According to PBE+D3(BJ), cubic LAO (+3% biaxial strain in the (111) plane) (remark: doubtful) has a hole effective mass mh* harmonically averaged over directions of 0.947 mₑ.
According to PBEsol, ZnCr2O4 (zinc chromite) (space group No. 141) has a hole effective mass mh* harmonically averaged over directions of 2.327 mₑ and a maximum atom-resolved spin moment of 2.698 μ_B.
At the MS2 level, BiIn2Se4 (space group No. 126) shows a hole effective mass mh* harmonically averaged over directions of 1.499 mₑ.
At the PBE level, InSc3N4 (space group No. 11) shows a hole effective mass mh* harmonically averaged over directions of 0.570 mₑ.
At the PBE level, BiP4TaO10 (space group No. 7) (remark: doubtful) shows a hole effective mass mh* harmonically averaged over directions of 1.816 mₑ.
At the PBE level, ZrP2S6 (space group Fdd2) (+2.4% biaxial strain in the (100) plane, other dimensions held) shows a hole effective mass mh* harmonically averaged over directions of 1.519 mₑ.
At the LAK level, Ba2AlTaO6 (barium aluminum tantalate) (space group No. 123) shows a hole effective mass mh* harmonically averaged over directions of 1.490 mₑ.
According to r²SCAN, lanarkite-type dilead molybdate has a hole effective mass mh* harmonically averaged over directions of 2.036 mₑ.
At the PBE level, tetragonal perovskite PTO (+2% biaxial strain in the (001) plane, other dimensions held) shows a hole effective mass mh* harmonically averaged over directions of 0.511 mₑ.
According to LDA, Cs2Zn2Sb2SeS5 (space group Cm) has a hole effective mass mh* harmonically averaged over directions of 0.827 mₑ.
At the r2SCAN+SOC level, BiTeCl (space group P63mc) shows a hole effective mass mh* harmonically averaged over directions of 0.444 mₑ.
According to LDA, MoWSe4 (space group No. 164) has a hole effective mass mh* harmonically averaged over directions of 1.016 mₑ.